## Mo (Im-3m), Si-H pair (Si on Mo's site and interstitial H), 108-site supercell, 4.75 Å apart, sharing 1 host neighbour, H beside 4 Mo
DFT (r2SCAN) results
minimum H-Mo distance: 1.83 Å